Computed values

[DFT (PBEsol)] GaNiSc2, (110)-oriented slab, ~9 Å thick, indexed on the ordered crystal's axes: DOS near EF (about ±0.2 eV) = 0.817 states/eV per atom